DFT results

Task: estimate the r2SCAN + one-dimensional multiphonon theory with HSE06 coupling result for a substitutional boron dopant next to a substitutional indium dopant in elemental silicon (net spin 1 μB at charge -1 and 0 μB at charge -2) (remark: the pair isn't bound at some charges; from an extrapolated curve; other routes probably dominate; such values missed their lab check badly, and real capture can be far faster).
Answer: direct multiphonon capture cross-section at 300 K (hole capture at charge -2) 1.2e-20 cm²

Task: estimate the DD-r2SCAN + one-dimensional multiphonon theory with HSE06 coupling result for beryllium on the indium site in bixbyite diindium trioxide (on the In site with 6 O neighbours at a mean 2.19 Å, net spin 1 μB at charge 0 and 0 μB at charge -1) (remark: the same atoms are lower as another defect; the host also self-traps holes; from an extrapolated curve; near or past the s-wave limit, so it only shows fast capture; such values missed their lab check badly, and real capture can be far faster).
Answer: direct multiphonon capture cross-section at 300 K (hole capture at charge -1) 1e-14 cm²